First-principles data

According to r2SCAN, the (21-31) twin boundary in hcp ruthenium containing tungsten impurities (solute coverage 1.07 atoms/nm²) (remark: this method missed its lab check) has a segregation energy from its most stable site in bulk Ru (negative if bound) (most stable site) of -0.24 eV.